DFT results

revPBE+D3 run on cubic Laves phase Ir2Lu finished: formation energy = -0.75 eV/atom
revTPSS run on AlC2Ti3 MAX phase finished: formation energy = -0.86 eV/atom